DFT results

Within HSE06 hybrid DFT, BeSiN2 [Pmc21] is found to have a calculated E_g^dir of 6.98 eV. Within r2SCAN+rVV10, PtIn₂Se₅ [I4₁, tetragonal] is found to have a calculated E_g^dir of 1.39 eV.